According to r²SCAN+rVV10, the reaction BH3(g) + Cl* → BH2* + HCl(g) (exchange with a surface group; the two bonds swap partners) at a surface Ge atom on Cl-covered Ge(111) (1.25 nm² cell) has a product-state bond length of the newly formed B–Ge bond of 2.11 Å.